Within r²SCAN, Hf2N2Se in Immm is found to have an E_f of -1.86 eV/atom.
Within r²SCAN, LaNi2RuB2 in Cmmm is found to have a theoretical density of 8.56 g/cm³, a cohesive energy Ec of 5.77 eV/atom and a DOS(EF) of 0.23 per eV per atom.
hafnium(IV) nitride in R-3m was studied in r2SCAN+rVV10, where its net spin moment equals 0.00 μ_B/atom.
Within HSE06, BaOI in R-3m is found to have a calculated bandgap of 3.68 eV.
Within r²SCAN, lithium zinc arsenide in P63mc is found to have an E_f of -0.59 eV/atom.
Cd4B6O13 in I-43m was studied in r²SCAN, where its theoretical density equals 5.04 g/cm³, its E_compound − E_competing phases equals 24 meV per atom and its cohesive energy Ec equals 5.56 eV/atom.
Within r²SCAN, Ir3Ni2Y in P6/mmm is found to have a theoretical density of 13.89 g/cm³, an E_compound − E_competing phases of 11 meV per atom, a cohesive energy Ec of 6.24 eV/atom and a DOS(EF) of 0.77 per eV per atom.
Within r²SCAN, PdSrN in P42/mmc is found to have an atomic volume of 18.7 A^3/atom.
NbSbS2 in P-6m2 was studied in r²SCAN, where its integrated solar absorptance A_sol of an optically flat surface equals 45 %, its −Re(ε)/Im(ε) at a wavelength of 633 nm equals 0.21, its spectral reflectance at 633 nm equals 55 % and its daylight transmittance at a film thickness of 10 nm equals 33 %.
Within r2SCAN+rVV10, AlRbCs2Cl6 in Fm-3m is found to have a net spin moment of 0.00 μ_B/atom.
Within r²SCAN, HgPdBa2 in Fm-3m is found to have a net spin moment of 0.00 μ_B/atom.
CoCuSmCaO6 in Cm was studied in r²SCAN, where its theoretical density equals 6.42 g/cm³ and its E_compound − E_competing phases equals 124 meV per atom.
Within r²SCAN, RbLiO in Pnma is found to have a net spin moment of 0.00 μ_B/atom.
Within r2SCAN+D4, LuSeF in Cmcm is found to have a theoretical density of 7.43 g/cm³.
Within r²SCAN, LuAu3 in I4/mmm is found to have an E_f of -0.69 eV/atom.
SnIn3La3Te7 in R3 was studied in r2SCAN+rVV10, where its static k value equals 26.1.
Within r²SCAN, Suzuki-type Li6MgBr8 in Fm-3m (remark: without LO-TO splitting) is found to have a highest-frequency Γ mode without LO–TO splitting of 356 cm-1.
Within full matrix elements in PBEsol, on HSE06's bands, LiKSe in P4/nmm (carriers: electrons) is found to have an electron mobility μe (full matrix elements) of 81 cm² V⁻¹ s⁻¹.
Within r²SCAN, SnAl2Sr2Si in Pmm2 is found to have an E_f of -0.47 eV/atom.
Hg3AsSe4Br in P63mc was studied in r2SCAN+rVV10, where its theoretical density equals 7.22 g/cm³, its E_compound − E_competing phases equals -6 meV per atom and its cohesive energy Ec equals 2.25 eV/atom.
Within r2SCAN+rVV10, CsGeI2Br in Pm is found to have a theoretical density of 4.54 g/cm³, an E_compound − E_competing phases of 5 meV per atom and a cohesive energy Ec of 2.88 eV/atom.
antiperovskite InNd3C was studied in r²SCAN, where its bulk modulus equals 68 GPa.
Within HSE06, InCuSi2As4 in P-42m is found to have a net spin moment of 0.00 μ_B/atom.
PaBa2S6 in I-4m2 was studied in time-dependent LDA, where its main EELS peak energy (TDDFT) equals 23.2 eV.
Within r2SCAN+rVV10, Y3LiSiSe7 in P63 (remark: without LO-TO splitting) is found to have a highest-frequency Γ mode without LO–TO splitting of 446 cm-1.
Within r²SCAN, AlPdBa in Pbcm is found to have a theoretical density of 5.97 g/cm³, an E_compound − E_competing phases of 34 meV per atom, a cohesive energy Ec of 3.85 eV/atom and a DOS(EF) of 0.44 per eV per atom.
Within r²SCAN, CdBaLi4 in P-3m1 is found to have an E_f of -0.09 eV/atom.
ZnC2H5Cl in Pmn21 was studied in r2SCAN+rVV10, where its theoretical density equals 2.23 g/cm³, its E_compound − E_competing phases equals 107 meV per atom and its cohesive energy Ec equals 3.65 eV/atom.
RhMg2 in Pnma was studied in r²SCAN, where its E_f equals -0.40 eV/atom.
W2ScLuN6 in C2/c was studied in r2SCAN, of the electrons alone, at long wavelengths, where its birefringence magnitude equals 0.092 and its refr. index equals 2.668.
LaAgTiO4 in P4/nmm was studied in r²SCAN (remark: or more), where its mh* along the heaviest direction equals 50 m0.
Within r2SCAN+rVV10, Hf3Cl10 in C2/m is found to have a min. optical phonon freq. of 26 cm-1 and a wavenumber of the highest vibrational mode at the Brillouin zone center with TO–LO splitting of 377 cm-1.